Calculated properties

Task: estimate the r2SCAN+rVV10 with HSE06 band edges result for Te-site Sb in ZnTe (zinc telluride) (space group P63mc) (2b position, fractional coordinates 1/3, 2/3, 0.47).
Answer: (0/−1) acceptor level above the valence band 0.47 eV and (0/−1) acceptor level below the conduction band 1.86 eV

Task: estimate the r2SCAN with HSE06 band edges result for Sc-site Ni in GaSc3O6 (space group R-3).
Answer: no. of unpaired e⁻ (charge +3) 0.00, no. of unpaired e⁻ (charge +2) 1, no. of unpaired e⁻ (charge +1) 0.00, no. of unpaired e⁻ (charge 0) 1, no. of unpaired e⁻ (charge -1) 2 and no. of unpaired e⁻ (charge -2) 1

Q: What does r2SCAN give for a neutral O-site vacancy in KNO2 (potassium nitrite) (space group Cm) (O-rich growth conditions)?
A: The ΔEf without atomic relaxation is 2.62 eV and the net moment change is 2 μ_B.

Q: What does r2SCAN with HSE06 band edges give for interstitial H in CuLaSe2 (space group P21/c)?
A: The no. of unpaired e⁻ (charge +1) is 0.00, the no. of unpaired e⁻ (charge 0) is 1 and the no. of unpaired e⁻ (charge -1) is 0.00.

Task: estimate the HSE06 result for Sb on Sn's site in BaCu2SnS4 (space group P3121).
Answer: (+1/0) donor level above the valence band 0.93 eV, (+1/0) donor level below the conduction band 0.67 eV, (0/−1) acceptor level above the valence band 1.03 eV and (0/−1) acceptor level below the conduction band 0.57 eV

Q: What does r2SCAN with HSE06 band edges give for a P-site vacancy in SnMgP2 (space group I-42d)?
A: The no. of unpaired e⁻ (charge +1) is 0.00, the no. of unpaired e⁻ (charge 0) is 1 and the no. of unpaired e⁻ (charge -1) is 0.00.

Q: What does r2SCAN+U give for a configurationally random alloy of BaCo0.25Mg0.75F4 (space group Cmc21)?
A: The ΔEf is -3.8 eV per atom.

Task: estimate the r2SCAN with HSE06 band edges result for Ti-site Ga in BaTiF6 (barium hexafluorotitanate) (space group R-3m) (under the most favorable growth conditions for the defect) (remark: further charges may be stable).
Answer: formation energy (charge 0, Fermi level at VBM) 0.72 eV and formation energy (charge -1, Fermi level at VBM) 3.33 eV

Task: estimate the r2SCAN result for one lithium and one niobium atom with their lattice sites swapped in NbLi2F6 (space group P-31m) (charge: 0).
Answer: swap energy ΔE_swap for two nearby atoms 3.83 eV

Q: What does r2SCAN give for the BiSnCoLa4(001) surface (space group Cmcm) (half a layer of La termination above La2CoSnBi)?
A: The WF is 2.3 eV.

Task: estimate the HSE06 result for a Zn antisite on the Cu site in AlZn2CuSe4 (space group I-42m).
Answer: (+1/0) donor level above the valence band 2.21 eV and (+1/0) donor level below the conduction band 0.02 eV

Task: estimate the HSE06 result for Al on Si's site next to interstitial Cu in α-quartz SiO2 (space group P3221) (remark: the host may rearrange around Al_Si–Cu_i(-2); the host may rearrange around Cu_i(-1)).
Answer: E_bind (Fermi energy at the conduction band edge, positive means attraction) -0.41 eV

Task: estimate the r2SCAN+rVV10 result for the rhombohedral antimony selenide(0001) surface (Se termination above Sb, from the bulk band edges).
Answer: electron affinity χ 5.0 eV
In experiments on Sb2Se3 (Pnma), the electron affinity is 4.15 eV.

Task: estimate the r2SCAN with HSE06 band edges result for P vacancy in CaCuP (space group P63/mmc) (remark: further charges may be stable).
Answer: (+1/0) donor level above the valence band 0.38 eV and (+1/0) donor level below the conduction band 0.03 eV

Task: estimate the HSE06 result for a Mg self-interstitial in Mg4Te3S (space group Pmn21) (remark: further charges may be stable).
Answer: (+2/+1) double donor level above the valence band 2.21 eV, (+2/+1) double donor level below the conduction band 1.13 eV, (+1/0) donor level above the valence band 2.71 eV and (+1/0) donor level below the conduction band 0.62 eV

Q: What does r2SCAN give for the (100) surface of BiScO4 (space group Cmmm) (ending in O over BiScO2)?
A: The WF is 7.4 eV.

Q: What does r2SCAN give for the Ga2CuTi(001) surface (space group P4/mmm) (half a layer of Ga termination above TiCu)?
A: The surface energy γ is 2.1 J m-2.

Q: What does r2SCAN+rVV10 give for the MnK2S2(110) surface (space group Ibam) (K termination above S, from the bulk band edges)?
A: The electron affinity χ is -0.3 eV.

Q: What does r2SCAN give for a defect pair of interstitial O and Si-site B in 4H-silicon carbide (remark: B_Si–O_i can rearrange into a lower defect)?
A: The (0/−1) acceptor level above the valence band is 0.75 eV.

Task: estimate the r2SCAN result for a small electron polaron in Zr3Lu4O12 (space group P1).
Answer: energy gain upon self-trapping 0.72 eV, Ec − Et 1.89 eV and distortion energy E_dist 1.17 eV

Task: estimate the r2SCAN result for a defect pair of a N-site vacancy and N-site C in c-boron nitride (remark: C_N–v_N can rearrange into a lower defect; v_N can rearrange into a lower defect).
Answer: E_bind (C(N)⁰ + V(N)⁺² -> (C(N)–V(N))⁺², positive means attraction) 1.63 eV, E_bind (C(N)⁰ + V(N)⁺¹ -> (C(N)–V(N))⁺¹, positive means attraction) 1.21 eV, E_bind (C(N)⁻¹ + V(N)⁺¹ -> (C(N)–V(N))⁰, positive means attraction) 0.93 eV, E_bind (C(N)⁻¹ + V(N)⁰ -> (C(N)–V(N))⁻¹, positive means attraction) 0.30 eV and E_bind (C(N)⁻¹ + V(N)⁻¹ -> (C(N)–V(N))⁻², positive means attraction) -0.27 eV

Task: estimate the r2SCAN result for the (101) surface of Ti4TaC4 (space group I4/m) (ending in Ti over C and Ti).
Answer: outward shift δz of outer Ti atoms with respect to mid-slab -0.14 Å

Q: What does r2SCAN with HSE06 band edges give for Ti-site Ta in Ti2O9P2 (space group P-1) (2i site, fractional coordinates 0.28, 0.77, 0.15, growth regime where this defect forms most readily) (remark: further charges may be stable)?
A: The ΔHf (EF = E_VBM + Eg/2) is -0.81 eV.

Task: estimate the r2SCAN+rVV10 result for Ba3Au2 (space group R-3m).
Answer: shortest Ba–Au bond length 3.23 Å

Task: estimate the r2SCAN result for the MnCu2GeSe4(110) surface (space group Pmn21) (MnSe termination above CuSe).
Answer: surface energy γ 0.3 J m-2

Task: estimate the r2SCAN result for the (001) surface of ScHf2Zr3N6 (space group C2/m) (ending in half a plane of ScHf2 over 3 N).
Answer: WF 3.6 eV

Q: What does r2SCAN with HSE06 band edges give for O on P's site in CdGa4P4S (space group R3m) (site 3a at 0 0 0.05)?
A: The (+1/0) donor level above the valence band is 1.28 eV, the (+1/0) donor level below the conduction band is 1.08 eV, the (0/−1) acceptor level above the valence band is 1.30 eV and the (0/−1) acceptor level below the conduction band is 1.06 eV.

Task: estimate the r2SCAN with HSE06 band edges result for Hf-site Eu in HfO2 (hafnium oxide) (space group P42/nmc) (remark: further charges may be stable).
Answer: (−1/−2) double acceptor level above the valence band 4.15 eV, (−1/−2) double acceptor level below the conduction band 2.22 eV, (−2/−3) triple acceptor level above the valence band 5.76 eV and (−2/−3) triple acceptor level below the conduction band 0.61 eV

Q: What does r2SCAN give for the (10-10) surface of Ca6Sn2Ge (space group P-62m) (ending in half a plane of Ca2Ge over Ca)?
A: The surface energy γ is 0.8 J m-2.

Task: estimate the r2SCAN with HSE06 band edges result for Ga-site Si in Ga2Cu2TeS3 (space group C2) (under the most favorable growth conditions for the defect) (remark: further charges may be stable).
Answer: ΔHf (EF = E_VBM + Eg/2) 0.69 eV

Q: What does PBE0 give for a defect pair of Mg-site Na and O-site N in MgO (magnesium oxide) (space group Fm-3m) (remark: N_O–Na_Mg(+4) may not be converged)?
A: The (+4/+3) transition level above the valence band is 0.58 eV.

Task: estimate the RPA+ on HSE06's orbitals result for interstitial Cl diffusion in diamond-cubic germanium (+1 charge state) (remark: The program warned of gap_may_close; not checked against measurements).
Answer: E_mig for diffusion in three dimensions 1.80 eV